compound, case, functional, remark, result
Si4O5N2/Si(001), "Si dangling bond (backed by three Si, a model of the Pb1 centre) near the interface, 1.0 Å into the Si from interface 2, total charge +1, reaction: Si-H → H in one of that atom's back bonds", r²SCAN, one path at one site in one model; the bonds that change differ from those named; the same calculation in HSE06 missed its lab check, barrier height for the reverse reaction 0.40 eV
"monolayer-H-covered 4H-SiC(000-1), one H per top-layer C atom", "etch step (*Si)3CH + O(g) → (*Si)3C• + OH(g) (O• taking H), in-plane supercell area: 0.98 nm2", HSE06-D3(BJ)//r2SCAN+rVV10, this method missed its lab check on barriers; its electronic state is in doubt; on the hexagonally stacked one of this polytype's two terraces; semilocal DFT tends to lower or remove radicals' barriers, "barrier for the reverse step, starting from the adsorbed products 0.35 eV; overall activation barrier including product desorption (maximum energy increase from any state to a subsequent one) 0.31 eV"
"Ge(111), with one H on each top Ge atom", "etch step (*Ge)SiBr3 + HF(g) + H2O(g) → *GeH + H2O(g) + SiBr3F(g) (HF breaking the last Si-Ge back bond, with H2O as the proton's relay), 1.25 nm² cell", r2SCAN+rVV10, this method missed its lab check on barriers; a higher saddle may lie on the way; the saddle covers only a later part of the step; the saddle covers only part of the step, ΔE‡_rev (adsorbed products → TS) 2.00 eV
β-Si3N4(0001) with 6.0 NH2 and 6.0 NH per nm², "reaction N-H* + SiMe3Cl → N-SiMe3* + HCl (first ligand exchange), 1.50 nm² cell", RPBE//r2SCAN+rVV10, r2SCAN+rVV10 missed its lab check on barriers, "barrier of the reverse reaction, largest rise from a local minimum to a saddle point 0.74 eV"
near-interface V_O for SiO2 on the polar c-plane faces of 4H-SiC, "3.1 Å into the amorphous SiO2 from interface 1, the Si face, (0001), of 4H-SiC against SiO2, total charge 0, reaction: Si-Si + a free H atom → Si• + H-Si, or a bridge of H", HSE06, one path at one site in one model; not checked against measurements, barrier height for the reverse reaction 2.05 eV
α-quartz SiO2(10-10) with a vicinal silanol density of 7.6 nm⁻², "etch step (*O)SiF3 + HF(g) + HF(g) → *OH + HF(g) + SiF4(g) (HF breaking the last Si-O back bond, with a second HF as the proton's relay; once the site has reacted with 2 HF), lateral cell size: 1.31 nm²", rev-vdW-DF2//r2SCAN+rVV10, r2SCAN+rVV10 missed its lab check on barriers; a higher saddle may lie on the way; the saddle covers only a later part of the step; the saddle covers only part of the step, ΔE‡_rev (adsorbed products → TS) 1.28 eV
a Si dangling bond (backed by two Si and one O) near the interface of HfO2 on Si(001), "0.6 Å into the Si from interface 2, the lower (001) face of Si against HfO2, total charge 0, reaction: Si• + H2O → Si-OH + H", HSE06, "one path at one site in one model; the released atom ends up bonded, not free; an end point may not be fully relaxed; more than one step, with one saddle converged; not checked against measurements", barrier height for the reverse reaction 1.34 eV
arsenic dangling bond with two Ga and one In back-bond neighbors near the interface between Al2O3 and In0.5Ga0.5As(110), "1.0 Å into the In0.5Ga0.5As from interface 1, the upper (110) face of In0.5Ga0.5As against Al2O3, total charge 0, reaction: As• + NH3 → As-NH2 + H", r2SCAN+rVV10, "one path at one site in one model; the released atom ends up bonded, not free; an end point may not be fully relaxed; more than one step, with one saddle converged; not checked against measurements", barrier height for the reverse reaction 0.83 eV
a Si dangling bond (backed by three O) near the interface of SiO2 on Si(001), "3.1 Å into the amorphous SiO2 from interface 1, total charge 0, reaction: Si• + H2O → Si-OH + H", r2SCAN+rVV10, "one path at one site in one model; the bonds that change differ from those named; the released atom ends up bonded, not free; not checked against measurements", barrier height for the reverse reaction 1.54 eV
OH-functionalized amorphous Ta2O5 at 4.7 OH/nm², "etch step *Ta + *OH + HF(g) + NH3(g) → *Ta-F + H2O(g) + NH3(g) (HF turning OH into H2O, with NH3 as the proton's relay), at a site with one Ta that starts bonded to O at 1.88, O at 1.89, O at 1.90, O at 1.91 and O at 2.05 Å, 1.27 nm² cell", RPBE//r2SCAN+rVV10, "not checked against measurements; a higher saddle may lie on the way; one patch of a glass that a learned potential made; the saddle covers only a later part of the step; the saddle covers only part of the step; the surface is metastable, as it has a lower form", ΔE‡_rev (adsorbed products → TS) 0.12 eV
unpassivated GaN(10-10) surface, "etch step PF3(g) → F (on 1 Ga) + PF2 (on 1 Ga and 1 N), with the surface's Ga-N formed, and Ga-N parted (PF3 breaking its P-F bond), lateral cell size: 0.99 nm²", r2SCAN+rVV10, not checked against measurements; the path starts from an adduct; the saddle covers only a later part of the step; the saddle covers only part of the step, energy barrier for the reverse reaction 1.43 eV
an N vacancy near the interface of Si3N4 on the polar faces of Al0.25Ga0.75N, "5.3 Å into the amorphous Si3N4 from interface 2, the N face, (000-1), of Al0.25Ga0.75N against Si3N4, total charge +2, reaction: H in the N vacancy → the vacancy + H on a nearby anion", HSE06, one path at one site in one model; a route with other bond changes is lower; the products have a lower arrangement; not checked against measurements, barrier height for the reverse reaction 1.39 eV